{"compound": "rhombohedral ordered Sc0.75Al0.25N", "space_group": "R-3m, rhombohedral", "system": "-1.5% axial strain along [11-20] at fixed cross-section", "method": "PET-OMat-S (machine-learned potential)", "total energy per atom referenced to zero strain [meV/atom]": 3.145, "applied uniaxial stress (σ > 0 for tension) [GPa]": -6.338}